a regular Al-O bond near the interface of amorphous Al2O3 on amorphous In3GaZn2O8, 2.8 Å into the amorphous Al2O3 from interface 2, total charge 0, reaction: among the atoms of Al-O + HF, a step that breaks O-Al, Al-O, Al-O and O-H and forms Al-O, Al-O and O-H
functional: r2SCAN+rVV10 + transition-state theory with a kT/h prefactor
remark: one path at one site in one model; a more direct path may be much lower; an end point may not be fully relaxed; more than one step, with one saddle converged; not checked against measurements
log10(kf/s⁻¹) with zero-point energy correction at 125 °C: 6.7
log10(kf/s⁻¹) with zero-point energy correction at 400 °C: 9.5
log10 kr (s⁻¹, ZPE-corrected, T = 125 °C): 2.0
log10 kr (s⁻¹, ZPE-corrected, T = 400 °C): 6.7

regular Si-Si bond near the nitrided SiO2/Si(001) interface, 1.2 Å into the Si from interface 1, total charge 0, reaction: Si-Si + H2S → Si-SH + H-Si
functional: r2SCAN + transition-state theory with a kT/h prefactor
remark: one path at one site in one model; not checked against measurements
log10(kf/s⁻¹) with zero-point energy correction at 125 °C: -9.5
log10(kf/s⁻¹) with zero-point energy correction at 400 °C: -0.1
log10 kr (s⁻¹, ZPE-corrected, T = 125 °C): 1.7
log10 kr (s⁻¹, ZPE-corrected, T = 400 °C): 6.5

host-network oxygen near the interface of a-InGaZnO4 covered by a-HfO2, 0.1 Å into the amorphous InGaZnO4 from interface 2, total charge +1, reaction: O-H → H on another O, sought towards the channel's middle
functional: HISS + transition-state theory with a kT/h prefactor
remark: one path at one site in one model; not checked against measurements
log10(kf/s⁻¹) with zero-point energy correction at 125 °C: 1.9
log10(kf/s⁻¹) with zero-point energy correction at 400 °C: 6.6
log10 kr (s⁻¹, ZPE-corrected, T = 125 °C): 0.4
log10 kr (s⁻¹, ZPE-corrected, T = 400 °C): 5.7

unsaturated bond on a Si atom bonded to three O atoms, close to the interface of SiO2 on Si0.5Ge0.5(001) strained to match Si, 3.6 Å into the amorphous SiO2 from interface 2, total charge 0, reaction: Si• + HF → Si-F + H
functional: r2SCAN+rVV10 + transition-state theory with a kT/h prefactor
remark: one path at one site in one model; the released atom ends up bonded, not free; more than one step, with one saddle converged; not checked against measurements
log10(kf/s⁻¹) with zero-point energy correction at 125 °C: 2.4
log10(kf/s⁻¹) with zero-point energy correction at 400 °C: 6.9

Si dangling bond backed by two C and one N near the nitrided SiO2/4H-SiC(11-20) interface, 0.6 Å into the 4H-SiC from interface 1, total charge 0, reaction: Si-H → bare Si + H in a nearby bond
functional: HSE06 + transition-state theory with a kT/h prefactor
remark: one path at one site in one model; the bonds that change differ from those named; this method missed its lab check
log10(kf/s⁻¹) with zero-point energy correction at 125 °C: -27.5
log10(kf/s⁻¹) with zero-point energy correction at 400 °C: -10.8
log10 kr (s⁻¹, ZPE-corrected, T = 125 °C): 6.4
log10 kr (s⁻¹, ZPE-corrected, T = 400 °C): 9.3

near-interface Si dangling bond (back bonds: 2 Si, 1 O) in HfSiO4 on Si(001), 0.6 Å into the Si from interface 2, the lower (001) face of Si against HfSiO4, total charge 0, reaction: Si-H → bare Si + H in a nearby bond
functional: HSE06 + transition-state theory with a kT/h prefactor
remark: one path at one site in one model; this method missed its lab check
log10(kf/s⁻¹) with zero-point energy correction at 125 °C: -21.1
log10(kf/s⁻¹) with zero-point energy correction at 400 °C: -7.0

near-interface Ge dangling bond (back bonds: 2 Ge, 1 O) in GeO2 on Ge(001), 0.9 Å into the Ge from interface 1, total charge 0, reaction: Ge-H + H′2 → Ge-H′ + HH′
functional: HISS + transition-state theory with a kT/h prefactor
remark: one path at one site in one model; an end point may not be fully relaxed; more than one step, with one saddle converged; not checked against measurements
log10(kf/s⁻¹) with zero-point energy correction at 125 °C: -22.5
log10(kf/s⁻¹) with zero-point energy correction at 400 °C: -7.8
log10 kr (s⁻¹, ZPE-corrected, T = 125 °C): -24.5
log10 kr (s⁻¹, ZPE-corrected, T = 400 °C): -9.0

SiO2 on pseudomorphic Si0.75Ge0.25(001) with the in-plane lattice constant of Si, Si dangling bond (backed by two Si and one Ge, a centre of the Pb family) near the interface, 0.9 Å into the Si0.75Ge0.25 from interface 1, total charge 0, reaction: Si-H → bare Si + H on a nearby anion
functional: HSE06 + transition-state theory with a kT/h prefactor
remark: one path at one site in one model; this method missed its lab check
log10(kf/s⁻¹) with zero-point energy correction at 125 °C: -11.8
log10(kf/s⁻¹) with zero-point energy correction at 400 °C: -1.5

a regular Si-O bond near the interface of SiO2 on the polar faces of Al0.25Ga0.75N, 1.6 Å into the amorphous SiO2 from interface 1, the metal face, (0001), of Al0.25Ga0.75N against SiO2, total charge 0, reaction: Si-O + H2 → Si-H + H-O
functional: HSE06 + transition-state theory with a kT/h prefactor
remark: one path at one site in one model; may include a change elsewhere in the stack; not checked against measurements
log10(kf/s⁻¹) with zero-point energy correction at 125 °C: -3.1
log10(kf/s⁻¹) with zero-point energy correction at 400 °C: 3.6
log10 kr (s⁻¹, ZPE-corrected, T = 125 °C): -6.3
log10 kr (s⁻¹, ZPE-corrected, T = 400 °C): 1.8

V_O defect in the interface region of a-SiO2 on a-InGaZnO4, 0.8 Å into the amorphous InGaZnO4 from interface 1, total charge 0, reaction: among the atoms of the O vacancy + H2, a step that breaks Ga-H, In-O, In-O, In-Si and O-H and forms Ga-H, In-O, In-O and Si-H
functional: HISS + transition-state theory with a kT/h prefactor
remark: one path at one site in one model; a more direct path may be much lower; not checked against measurements
log10(kf/s⁻¹) with zero-point energy correction at 125 °C: -5.9
log10(kf/s⁻¹) with zero-point energy correction at 400 °C: 2.0
log10 kr (s⁻¹, ZPE-corrected, T = 125 °C): -11.0
log10 kr (s⁻¹, ZPE-corrected, T = 400 °C): -1.0

host-network oxygen near the interface of a-InGa3Zn2O8 covered by a-Al2O3, 0.3 Å into the amorphous InGa3Zn2O8 from interface 1, total charge +1, reaction: O-H → H on another O, sought towards the channel's middle
functional: HSE06 + transition-state theory with a kT/h prefactor
remark: one path at one site in one model; not checked against measurements
log10(kf/s⁻¹) with zero-point energy correction at 125 °C: 10.6
log10(kf/s⁻¹) with zero-point energy correction at 400 °C: 11.8
log10 kr (s⁻¹, ZPE-corrected, T = 125 °C): 5.9
log10 kr (s⁻¹, ZPE-corrected, T = 400 °C): 9.0

V_O defect in the interface region of a-HfO2 on a-In3GaZn2O8, 0.1 Å into the amorphous HfO2 from interface 1, total charge +2, reaction: H in the O vacancy + H on a nearby anion → the vacancy + H2
functional: HSE06 + transition-state theory with a kT/h prefactor
remark: one path at one site in one model; not checked against measurements
log10(kf/s⁻¹) with zero-point energy correction at 125 °C: 7.0
log10(kf/s⁻¹) with zero-point energy correction at 400 °C: 9.6